Crystal; Case; Theory; Remark; Result
aqueous cleavage of the Ge-H bond of Ge(GeH3)3-H (a cluster model of germanium) by F⁻ with NH4⁺; 3 additional explicit water molecules, 1 M preassociated etchant, direct pathway without adduct formation; PBE0-D3(BJ)/SMD//B3LYP-D4; this method missed its lab check; "Gibbs energy of the reactant complex relative to the separated reactants (25 °C) 22.4 kJ/mol; Gibbs energy of the transition state relative to the separated reactants (Ge-F forms, Ge-H breaks and H transfer, 25 °C) 144.7 kJ/mol; Gibbs energy of the product complex relative to the separated reactants (25 °C) 61.7 kJ/mol"
aqueous cleavage of the Si-C bond of Si(OH)F2-CH2SiH3 (a cluster model of SiC or SiCO) by water (helped by ethylenediamine); plus 3 explicit H2O, etchant conc. 1 M, proceeding associatively; r²SCAN-D4/SMD//B3LYP-D4; this method missed its lab check; "Gibbs energy of the reactant complex relative to the separated reactants (25 °C) -13.8 kJ/mol; Gibbs energy of the first transition state relative to the separated reactants (Si-O forms and H transfer, 25 °C) 41.7 kJ/mol; Gibbs energy of the intermediate relative to the separated reactants (adduct, 25 °C) -17.3 kJ/mol; Gibbs energy of the second transition state relative to the separated reactants (Si-C breaks and 2 H transfers, 25 °C) 104.2 kJ/mol; Gibbs energy of the product complex relative to the separated reactants (25 °C) -99.5 kJ/mol"